Computed values

## gaseous BMe2Ph⁻, doublet, anion of: dimethyl(phenyl)borane
ωB97X-D3(BJ) results
remark: more diffuse functions might bind the anion more
Hirshfeld partial charge on boron: 0.04 e
Hirshfeld partial charge on each Me ligand: -0.19 e
Hirshfeld partial charge on the phenyl group: -0.67 e
Hirshfeld spin density on B: 0.27
Hirshfeld fragment spin population per methyl ligand: 0.05
stockholder spin population of the phenyl ligand: 0.62